Computed values

## RuO₂ on CO/Ru(0001) at a precoverage of 3.9 CO/nm², supercell area of 1.02 nm²
rev-vdW-DF2 results
remark: this method missed its lab check on clean surfaces
adsorption energy E_ads (negative = bound): -4.81 eV
change in adsorption energy relative to the clean surface (positive = weaker binding): 0.22 eV

## Be-substituted wurtzite AlN, 18.8% on cation sites, with 6.25% of N sites vacant to compensate, unstressed, disorder represented by a single Al₃₉Be₉N₄₅ quasirandom cell
r2SCAN results
remark: the same calculation in r2SCAN+rVV10 missed its lab check
ε∞ (E ⊥ c): 4.15
high-frequency dielectric constant parallel to the c axis: 4.34

## Ti(CH3)2Cp2 adsorbed on Si-terminated C54-TiSi2(111)
rev-vdW-DF2 results
max. Ti-C bond length (adsorbate): 2.43 Å
C–C bond length in the adsorbate: 1.42 Å

## bare wurtzite ZnO(10-10), ligand transfer O* + COF2 → O-COF* + F*, which hands F to a top Zn atom (originally bonded to 3 O), 1.34 nm² cell
r2SCAN+rVV10 results
remark: not checked against measurements
binding energy of the reactant on the surface before reaction (negative if bound): -1.49 eV
reaction energy relative to the separated reactants: -2.39 eV

## wurtzite GaN with Mg on 25% of the cation sites and Ta on 12.5% of the cation sites, stress-free, one quasi-random Ga30Mg12Ta6N48 cell
r2SCAN+rVV10 results
remark: not checked against measurements
longitudinal wave velocity along the c axis at constant electric displacement: 6.81 km s⁻¹

## Σ25 (710)[001] symmetric tilt grain boundary in bcc Ta
PBEsol + Landauer transport results
remark: the same calculation in r2SCAN missed its lab check
RA product: 0.429 fΩ m²
mean electron reflection probability: 43.8 %
G/A (Landauer): 1.021 ×10¹⁵ S/m²

## Si2N2O (Cmc21), Ge on Si's site, charge 0, atom: N with 2 Si at 1.72 Å and 1 Ge at 1.81 Å, 1.8 Å from the defect
HSE06 ΔSCF on r2SCAN geometries results
remark: such values missed their lab check
ΔEB(N 1s) relative to the perfect crystal: 0.07 eV

## a-InGaZnO₄ model prepared by cooling at 3 K/ps, O atom (neighbours Ga at 1.82 Å (which has 4 O), Ga at 1.89 Å (4 O), In at 2.24 Å (6 O); 1.53 Å from the defect) at an O vacancy (charge +2; the missing O was bonded to 2 Ga and 1 Zn; nearest metals Ga at 1.9 Å, Ga at 2.0 Å, Zn at 2.7 Å, Zn at 2.8 Å and Zn at 3.2 Å)
r2SCAN results
remark: not checked against measurements; a learned potential made the glass; without the cell's charged background, about 0.2 eV higher per unit of positive charge; with the core hole its sign may differ
O 1s BE shift (initial state only) vs. mean O BE of the defect-free film: 0.55 eV
initial-state O 1s core-level binding energy shift relative to the same atom in the defect-free structure: 1.27 eV